We ran HSE06 on the point defect C_{O} in monoclinic HfO2 (O site with Hf coordination number 3 and average bond distance 2.08 Å, supercell moment 1 μB for charge +3, 0 μB for charge +2) (remark: it has rearranged away from the named sites; one charge is never the lowest (negative U); the spin is unsure; the host also self-traps holes; such energies were too low in their lab check) and found that its vertical emission energy if radiative (hole capture at charge +2) is 1.80 eV and its vertical photoionization energy (hole release from charge +3) is 4.11 eV.